When YAl$_{3}$P$_{2}$N$_{2}$ (space group Cm) is calculated with MACE-MPA-0 (machine-learned potential), the v$_{t}$ (polycrystal) is 3.338 km/s and the Debye temperature (elastic) is 434.7 K.
We ran PBE on ordered Sn$_{0.25}$Si$_{0.25}$Ge$_{0.5}$ (space group P$\bar{4}$m2) and found that its v$_{t}$ (polycrystal) is 2.879 km/s and its Debye temperature (elastic) is 321.4 K.